Simulation summary

[DFT (r2SCAN)] Pt4Ag3Sn [I4/mmm] (remark: doubtful: two programs disagree under PBEsol): refractive index at 193 nm = 1.513
[hybrid DFT (HSE06)] YRhH6 [R-3m], uniaxial strain ε = -1% along [0001]: theoretical band gap = 1.95 eV